DFT results

[r2SCAN] interstitial N at the coincidence interface of Al3Sc(111) with Si-terminated 3C-SiC(111), lowest-energy site, one solute atom per 1.16 nm², 4:13 surface unit cell match, twist angle 13.9°, SiC strain 4.1% and 4.1% (remark: an idealized interface, with no sites tried inside the SiC): shortest N-Si distance from the solute = 1.73 Å, shortest N-Al distance from the solute = 1.85 Å, shortest N-Sc distance from the solute = 2.10 Å, Bader charge of the N solute = -2.42 e, Voronoi volume of the N solute = 10.7 Å³
[r2SCAN] interstitial N at the metastable form of the coincidence interface of C54 TiSi2(001) with N-terminated wurtzite AlN(000-1), most stable site, one solute atom per 0.79 nm², matched at 4:9 surface cells, rotated by 0.1°, AlN strained by 2.5% and 1.9%, with a the shortest axis and c the longest (remark: an idealized interface, with no sites tried inside the AlN; the clean interface may be only metastable): shortest N-Si distance from the solute = 1.78 Å, shortest N-Ti distance from the solute = 2.00 Å, Bader charge of the N solute = -1.85 e, Voronoi volume of the N solute = 11.0 Å³
[r2SCAN] interstitial N at the metastable form of the coincidence interface of Si-terminated NiSi2(111) with O-terminated α-quartz SiO2(0001), lowest-energy site, one solute atom per 0.88 nm², 7:4 surface unit cell match, twist angle 19.1°, SiO2 strain 2.4% and 2.4% (remark: an idealized interface, with no sites tried inside the SiO2; the partner has distorted; the clean interface may be only metastable): shortest N-Si distance from the solute = 1.72 Å, Bader charge of the N solute = -2.36 e, Voronoi volume of the N solute = 12.3 Å³